Simulation summary

formula, symmetry, system, functional, result, observed
ordered Al1.5In0.5Cu, Fmm2, -, DFT-r2SCAN, mean interatomic distance between indium and its 15 nearest neighbouring atoms 3.007 Å, -
ordered Ta0.5Nb0.5C, I41/amd, -, PBEsol+SOC, mean density of states in a window of roughly ±0.2 eV centred on E_F 0.349 states/eV per atom, -
SrSnP2O8, P-3, -, r²SCAN+D3(BJ)-ATM, theoretical width of the largest electronic gap close to E_F 4.780 eV; theoretical gap between the highest occupied and lowest unoccupied levels 4.780 eV, "SrSnP2O8 (phase not stated): optical gap 3.76 eV (UV absorption edge, UV-Vis absorption)"
Mg2ZnS2Se(110) surface, Cmc21, film 18.0 angstroms in thickness, DFT (LDA), surface energy per unit area 0.6 J m-2, -